Q: What does a search for surface states (r2SCAN) give for rhombohedral CuNbN2 [R-3m] (remark: the crystal distorts in a learned potential)?
A: The calculated reach of empty surface states into the gap is 0.00 eV, the calculated reach of filled surface states into the gap is 0.00 eV and the calculated part of the gap that surface states fill is 0.00 eV.

Q: What does a search for surface states (r2SCAN) give for cubic GaAl3As4 [P-43m]?
A: The calculated reach of empty surface states into the gap is 0.18 eV, the calculated reach of filled surface states into the gap is 0.00 eV and the calculated part of the gap that surface states fill is 0.18 eV.

Task: estimate the a search for surface states (r2SCAN) result for monoclinic BaTbAgS3 [C2/m] (remark: 4f levels left out).
Answer: calculated reach of empty surface states into the gap 0.00 eV, calculated reach of filled surface states into the gap 0.00 eV and calculated part of the gap that surface states fill 0.00 eV

Task: estimate the a search for surface states (r2SCAN) result for zinc-blende MgSe [F-43m].
Answer: calculated reach of empty surface states into the gap 0.00 eV, calculated reach of filled surface states into the gap 0.07 eV and calculated part of the gap that surface states fill 0.07 eV

Q: What does a search for surface states (r2SCAN) give for monoclinic Cu2ZnSiSe3S [Cm]?
A: The calculated reach of empty surface states into the gap is 0.00 eV, the calculated reach of filled surface states into the gap is 0.00 eV and the calculated part of the gap that surface states fill is 0.00 eV.

Task: estimate the a search for surface states (r2SCAN) result for chalcopyrite AgGaSe2 [I-42d] (remark: may differ on a face or cut of like energy).
Answer: calculated reach of empty surface states into the gap 0.00 eV, calculated reach of filled surface states into the gap 0.00 eV and calculated part of the gap that surface states fill 0.00 eV

Q: What does a search for surface states (r2SCAN) give for triclinic IrP3O9 [P-1] (remark: may differ on a face or cut of like energy)?
A: The calculated reach of empty surface states into the gap is 1.43 eV, the calculated reach of filled surface states into the gap is 0.19 eV and the calculated part of the gap that surface states fill is 1.61 eV.

Task: estimate the a search for surface states (r2SCAN) result for tetragonal Ga2GeTe [I-42d] (remark: may differ on a face or cut of like energy).
Answer: calculated reach of empty surface states into the gap 0.00 eV, calculated reach of filled surface states into the gap 0.00 eV and calculated part of the gap that surface states fill 0.00 eV